Within HSE06 + spin-orbit coupling, n-type conduction in orthorhombic YBiSn₂O₇ [Imma] is found to have a S at carrier concentration 1e+18 cm⁻³ and T = 300 K of -434 uV/K, a S at carrier concentration 1e+19 cm⁻³ and T = 300 K of -241 uV/K, a S at carrier concentration 1e+20 cm⁻³ and T = 300 K of -88 uV/K and a S at carrier concentration 1e+21 cm⁻³ and T = 300 K of -42 uV/K.

P-type transport in orthorhombic Hf₃PN₆ [Cmc2₁] was studied in r2SCAN + spin-orbit coupling (remark: The undoped crystal's own electrons and holes change the coefficient by 10 μV/K or more up to 10²¹ per cm³ at 300 K, up to 10²¹ at 600 K and up to 10²¹ at 900 K, and the second set's often at heavier doping and lower temperature too. Those values, of which some even have their sign reversed, hang on the overlap, and on giving electrons and holes the same relaxation time. r2SCAN can close a real gap. HSE06 gives these bands no gap), where its S at carrier concentration 1e+18 cm⁻³ and T = 300 K equals -1 uV/K, its S at carrier concentration 1e+19 cm⁻³ and T = 300 K equals -1 uV/K, its S at carrier concentration 1e+20 cm⁻³ and T = 300 K equals -1 uV/K and its S at carrier concentration 1e+21 cm⁻³ and T = 300 K equals -2 uV/K.

P-type transport in monoclinic Cu₂HgSiTe₂Se₂ [C2] was studied in HSE06 + spin-orbit coupling, where its S at carrier concentration 1e+18 cm⁻³ and T = 300 K equals 360 uV/K, its S at carrier concentration 1e+19 cm⁻³ and T = 300 K equals 181 uV/K, its S at carrier concentration 1e+20 cm⁻³ and T = 300 K equals 79 uV/K and its S at carrier concentration 1e+21 cm⁻³ and T = 300 K equals 44 uV/K.

Within r2SCAN + spin-orbit coupling, p-type transport in cubic antiperovskite Li₃OBr is found to have a S at carrier concentration 1e+18 cm⁻³ and T = 300 K of 686 uV/K, a S at carrier concentration 1e+19 cm⁻³ and T = 300 K of 488 uV/K, a S at carrier concentration 1e+20 cm⁻³ and T = 300 K of 297 uV/K and a S at carrier concentration 1e+21 cm⁻³ and T = 300 K of 134 uV/K.

N-type conduction in orthorhombic ErSCl [Pmmn] was studied in r2SCAN + spin-orbit coupling, where its S at carrier concentration 1e+18 cm⁻³ and T = 300 K equals -536 uV/K, its S at carrier concentration 1e+19 cm⁻³ and T = 300 K equals -346 uV/K, its S at carrier concentration 1e+20 cm⁻³ and T = 300 K equals -195 uV/K and its S at carrier concentration 1e+21 cm⁻³ and T = 300 K equals -83 uV/K.

Within r2SCAN + spin-orbit coupling, n-type conduction in orthorhombic CuAlSeS [I2₁2₁2₁] is found to have a S at carrier concentration 1e+18 cm⁻³ and T = 300 K of -308 uV/K, a S at carrier concentration 1e+19 cm⁻³ and T = 300 K of -132 uV/K and a S at carrier concentration 1e+20 cm⁻³ and T = 300 K of -55 uV/K.

N-type conduction in monoclinic Ag₂In₂SeS₃ [C2] was studied in HSE06 + spin-orbit coupling, where its S at carrier concentration 1e+18 cm⁻³ and T = 300 K equals -253 uV/K, its S at carrier concentration 1e+19 cm⁻³ and T = 300 K equals -94 uV/K and its S at carrier concentration 1e+20 cm⁻³ and T = 300 K equals -26 uV/K.

Holes in CaHfS3 [Pnma] was studied in r2SCAN + spin-orbit coupling, where its S at carrier concentration 1e+18 cm⁻³ and T = 300 K equals 418 uV/K, its S at carrier concentration 1e+19 cm⁻³ and T = 300 K equals 231 uV/K, its S at carrier concentration 1e+20 cm⁻³ and T = 300 K equals 101 uV/K and its S at carrier concentration 1e+21 cm⁻³ and T = 300 K equals 57 uV/K.